First-principles data

At the DFT-PBEsol level, the (110) facet of TiIrGe [Ima2] shows a γ_surf of 1.81 J m⁻².
According to DFT (r2SCAN), the (10-10) surface of Fe6Co [R-3m] has a γ_surf of 2.70 J m⁻².
According to DFT (r2SCAN), the (301) facet of Ta2WB2 [P4/mbm] has a γ_surf of 3.75 J m⁻².
According to DFT (r2SCAN), the (100) facet of LiCu7In8Te16 [I-4] has a γ_surf of 0.35 J m⁻².